First-principles data

Compound, System, Functional, Remark, Desorption energy (E_des) of the etch product [eV]
"HfO₂(-111) (monoclinic, chlorinated surface, 9.2 Cl/nm²)", "reaction Hf(CH3CN)2* + 4 Cl* → Hf vacancy + HfCl4(CH3CN)2(g) at a top Hf atom (originally bonded to 4 O and 3 Cl), 1.31 nm² slab cell", r²SCAN+rVV10, not checked against measurements; a state may be metastable; includes the strain of a crowded layer; may include a rearrangement of the surface, 1.95
amorphous HfF4, "reaction Hf(acac)3* + F* → Hf vacancy + HfF(acac)3(g) at a top Hf atom (originally bonded to 6 F), 1.39 nm² cell", HSE06-D3(BJ)//r²SCAN+rVV10, not checked against measurements; a state may be metastable; crowded by its periodic images; includes a rearrangement of the surface; one site of one small amorphous model, 3.28
GaF₃(01-12) with one added GaF₃ unit, "reaction Ga* + 3 F* → GaF3(g) at the added Ga atom (originally bonded to 6 F), 2.01 nm² slab cell", ωB97M-V//r²SCAN+rVV10, not checked against measurements, 2.80
glassy AlOF, "reaction AlCl2* + F* → Al vacancy + AlFCl2(g) at a top Al atom (originally bonded to 4 F and 2 O), with surface reconstruction, 1.39 nm² surface cell", ωB97M-V//r²SCAN+rVV10, not checked against measurements; a state may be metastable; one site of one small amorphous model, 5.25